Task: estimate the harmonic transition-state theory on optB88-vdW//rev-vdW-DF2 result for the reaction SiH2Cl2* → SiH2Cl* + Cl* on Si-terminated IrSi(011) (axes b < a < c) precovered with 8.9 Cl per nm² (supercell area of 1.57 nm²) (remark: the same calculation in rev-vdW-DF2 missed its lab check on clean surfaces' barriers; the layer rearranges into a higher form than its reference, and a lower one may exist).
Answer: log10 of the rate constant of the forward reaction in s⁻¹ at 200 °C 0.9, log10 of the rate constant of the forward reaction in s⁻¹ at 300 °C 2.6, log10 of the rate constant of the forward reaction in s⁻¹ at 400 °C 3.9, lg(k_rev/s⁻¹) at 300 °C, site-normalised, unit coverages 5.8 and log10(reaction probability per collision from the gas) at 300 °C, site blocking by the layer ignored -9.9

Q: What does harmonic transition-state theory on RPBE//rev-vdW-DF2 give for HCOOH(ads) → COOH(ads) + H(ads) on Mo(321) at a (CH₃)₃CN precoverage of 3.0 nm⁻² (supercell area of 1.67 nm²) (remark: the layer rearranges into a lower form than its reference; the layer has a lower arrangement that the search missed; counts from the reactant's rearranged layer; the search may have missed a lower arrangement of the layer)?
A: The log10 of the rate constant of the forward reaction in s⁻¹ at 200 °C is 12.1, the log10 of the rate constant of the forward reaction in s⁻¹ at 300 °C is 12.3, the log10 of the rate constant of the forward reaction in s⁻¹ at 400 °C is 12.4 and the lg(k_rev/s⁻¹) at 300 °C, site-normalised, unit coverages is 3.6.

Q: What does harmonic transition-state theory on r²SCAN+rVV10//rev-vdW-DF2 give for the reaction Hf(NH2)CpCl* → Hf(HCl)Cp(NH)* on Hf/N-terminated HfN(100) (remark: the same calculation in rev-vdW-DF2 missed its lab check on barriers; the path's real top is probably higher; probably too high; only an estimate, as no saddle converged)?
A: The log10 of the rate constant of the forward reaction in s⁻¹ at 200 °C is -20.9, the log10 of the rate constant of the forward reaction in s⁻¹ at 300 °C is -14.8 and the log10 of the rate constant of the forward reaction in s⁻¹ at 400 °C is -10.5.

Task: estimate the harmonic transition-state theory on rev-vdW-DF2 result for the reaction WCp2* + H* → W(Cp)* + CpH* on W(110) (remark: this method missed its lab check on barriers; an adsorbate's ring lies on the surface, and has nearly left its metal; the saddle is only one stage's, and another may be higher; DFT didn't follow the whole path).
Answer: log10 of the forward reaction rate per site in s⁻¹ at unit coverages and 200 °C -9.7, log10 of the forward reaction rate per site in s⁻¹ at unit coverages and 300 °C -5.8 and log10 of the forward reaction rate per site in s⁻¹ at unit coverages and 400 °C -3.0

Task: estimate the harmonic transition-state theory on optB88-vdW//rev-vdW-DF2 result for the reaction SiI3N(C(CH3)(NCH3))(CH3)* → Me-amd* + SiI3* on Co/Si-terminated CoSi2(110) (Me-amd: N,N'-dimethylacetamidinate) (remark: the same calculation in rev-vdW-DF2 missed its lab check on barriers; a lower, chelated state may have been missed; the saddle is mainly another motion than the bond's breaking; further bonds break past the saddle).
Answer: log10 of the rate constant of the forward reaction in s⁻¹ at 200 °C 9.6, log10 of the rate constant of the forward reaction in s⁻¹ at 300 °C 10.3 and log10 of the rate constant of the forward reaction in s⁻¹ at 400 °C 10.7

Task: estimate the harmonic transition-state theory on RPBE//rev-vdW-DF2 result for the reaction SiHCl3* → SiCl3* + H* on Si-terminated NbSi2(10-12) precovered with 6.5 Br per nm² (1.53 nm² cell) (remark: the surface itself rearranges; the barrier may be too high, as the path starts above the reactants' lowest state; the layer rearranges into a higher form than its reference, and a lower one may exist; may be too fast, as any rise to the separated fragments isn't counted; the reactant is unbound in this method, so this means little).
Answer: log10 of the rate constant of the forward reaction in s⁻¹ at 200 °C -13.1, log10 of the rate constant of the forward reaction in s⁻¹ at 300 °C -8.8 and log10 of the rate constant of the forward reaction in s⁻¹ at 400 °C -5.8

Q: What does harmonic transition-state theory on RPBE//rev-vdW-DF2 give for the reaction Si₂H₆* → SiH₃SiH₂* + H* on Si-terminated Mo₃Si(110) precovered with 3.7 N(CH₃)₂ per nm² (supercell area of 1.35 nm²) (remark: the layer rearranges into a higher form than its reference, and a lower one may exist; an adsorbate has partly split; an adsorbed state may be short-lived; the saddle has no imaginary mode on a rigid slab; the search may have missed a lower arrangement of the layer)?
A: The log10 of the rate constant of the forward reaction in s⁻¹ at 200 °C is 11.5, the log10 of the rate constant of the forward reaction in s⁻¹ at 300 °C is 11.7 and the log10 of the rate constant of the forward reaction in s⁻¹ at 400 °C is 11.9.

Task: estimate the harmonic transition-state theory on RPBE//rev-vdW-DF2 result for the reaction Ir(cyclo[C(CHCH3)CHCHCHCH])(chd)* → Ir(chd)* + cyclo[C(CHCH3)CHCHCHCH]* on Ir(111) (chd: 1,3-cyclohexadiene) (remark: an adsorbate's ring lies on the surface, and has nearly left its metal).
Answer: log10 of the rate constant of the forward reaction in s⁻¹ at 200 °C 11.2, log10 of the rate constant of the forward reaction in s⁻¹ at 300 °C 11.7 and log10 of the rate constant of the forward reaction in s⁻¹ at 400 °C 12.1

Q: What does harmonic transition-state theory on RPBE//rev-vdW-DF2 give for CHOH* → COH* + H* on the Mo/Si-terminated (110) surface of tetragonal MoSi₂?
A: The log10 of the rate constant of the forward reaction in s⁻¹ at 200 °C is 12.0, the log10 of the rate constant of the forward reaction in s⁻¹ at 300 °C is 12.3, the log10 of the rate constant of the forward reaction in s⁻¹ at 400 °C is 12.5 and the lg(k_rev/s⁻¹) at 300 °C, site-normalised, unit coverages is 6.4.

Q: What does harmonic transition-state theory on rev-vdW-DF2 give for the reaction Cu(hfac)(vtms)* + H* → Cu(vtms)* + Hhfac* on Cu(111) (Hhfac: hexafluoroacetylacetone (enol), hfac: hexafluoroacetylacetonate, vtms: vinyltrimethylsilane, SiC5H12) (remark: this method missed its lab check on barriers; the saddle is only one stage's, and another may be higher; DFT didn't follow the whole path)?
A: The log10 of the forward reaction rate per site in s⁻¹ at unit coverages and 200 °C is 4.7, the log10 of the forward reaction rate per site in s⁻¹ at unit coverages and 300 °C is 6.2, the log10 of the forward reaction rate per site in s⁻¹ at unit coverages and 400 °C is 7.3 and the lg(k_rev/s⁻¹) at 300 °C, site-normalised, unit coverages is 9.9.

Task: estimate the harmonic transition-state theory on RPBE//rev-vdW-DF2 result for the reaction Hf(MeCp)2(CH3)* → Hf(MeCp)(CH3)* + (MeCp)* on Si-terminated HfSi(210) (axes b < c < a).
Answer: log10 of the rate constant of the forward reaction in s⁻¹ at 200 °C 9.8, log10 of the rate constant of the forward reaction in s⁻¹ at 300 °C 10.3, log10 of the rate constant of the forward reaction in s⁻¹ at 400 °C 10.7 and lg(k_rev/s⁻¹) at 300 °C, site-normalised, unit coverages 2.9

Task: estimate the harmonic transition-state theory on RPBE//rev-vdW-DF2 result for the reaction Al(CH3)2Cl* → Al(CH3)Cl* + CH3* on Al-terminated Al3Ta(110) precovered with 3.6 N(CH3)2 per nm² (1.4 nm² cell) (remark: the layer rearranges into a higher form than its reference, and a lower one may exist; may be too fast, as any rise to the separated fragments isn't counted; the reactant is unbound in this method, so this means little).
Answer: log10 of the rate constant of the forward reaction in s⁻¹ at 200 °C 8.2, log10 of the rate constant of the forward reaction in s⁻¹ at 300 °C 9.1 and log10 of the rate constant of the forward reaction in s⁻¹ at 400 °C 9.8